hexagonal Ag3Au2Sr [P6/mmm] was studied in r2SCAN, where its Sr 4d projected DOS at the Fermi level (states/eV per Sr atom) equals 0.43, its Ag 4d projected DOS at the Fermi level (states/eV per Ag atom) equals 0.059 and its Au 5d projected DOS at the Fermi level (states/eV per Au atom) equals 0.052.

rhombohedral AgS3Sb2Te [R-3m] was studied in r²SCAN+rVV10, where its Ag 4d projected DOS at the Fermi level (states/eV per Ag atom) equals 0.11, its Sb 5s projected DOS at the Fermi level (states/eV per Sb atom) equals 0.22, its Sb 5p projected DOS at the Fermi level (states/eV per Sb atom) equals 0.030, its Te 5s projected DOS at the Fermi level (states/eV per Te atom) equals 0.005, its Te 5p projected DOS at the Fermi level (states/eV per Te atom) equals 0.80 and its S 3p projected DOS at the Fermi level (states/eV per S atom) equals 0.30.

Within r2SCAN, monoclinic GaHf2Si [P21/m] is found to have a Hf 5d projected DOS at the Fermi level (states/eV per Hf atom) of 0.63, a Ga 4s projected DOS at the Fermi level (states/eV per Ga atom) of 0.006, a Ga 4p projected DOS at the Fermi level (states/eV per Ga atom) of 0.095 and a Si 3p projected DOS at the Fermi level (states/eV per Si atom) of 0.066.

Within r2SCAN, monoclinic La6PRh3 [P21/m] is found to have a La 5d projected DOS at the Fermi level (states/eV per La atom) of 0.65, a La 4f projected DOS at the Fermi level (states/eV per La atom) of 0.062, a Rh 4d projected DOS at the Fermi level (states/eV per Rh atom) of 0.10 and a P 3p projected DOS at the Fermi level (states/eV per P atom) of 0.16.

NbCoNiZn [F-43m] was studied in r2SCAN, where its Nb 4d projected DOS at the Fermi level (states/eV per Nb atom) equals 0.37, its Co 3d projected DOS at the Fermi level (states/eV per Co atom) equals 0.096, its Ni 3d projected DOS at the Fermi level (states/eV per Ni atom) equals 0.12 and its Zn 3d projected DOS at the Fermi level (states/eV per Zn atom) equals 0.005.

Within r2SCAN, hexagonal CoFe3Mo2 [P63/mmc] is found to have a Mo 4d projected DOS at the Fermi level (states/eV per Mo atom) of 1.08, a Fe 3d projected DOS at the Fermi level (states/eV per Fe atom) of 0.72 and a Co 3d projected DOS at the Fermi level (states/eV per Co atom) of 0.76.

tetragonal Au2BiCu2 [P4/mbm] was studied in r2SCAN, where its Cu 3d projected DOS at the Fermi level (states/eV per Cu atom) equals 0.077, its Au 5d projected DOS at the Fermi level (states/eV per Au atom) equals 0.065, its Bi 6s projected DOS at the Fermi level (states/eV per Bi atom) equals 0.038 and its Bi 6p projected DOS at the Fermi level (states/eV per Bi atom) equals 0.42.

Within r2SCAN, orthorhombic B3FeV [Cmcm] is found to have a V 3d projected DOS at the Fermi level (states/eV per V atom) of 0.89, a Fe 3d projected DOS at the Fermi level (states/eV per Fe atom) of 0.75 and a B 2p projected DOS at the Fermi level (states/eV per B atom) of 0.047.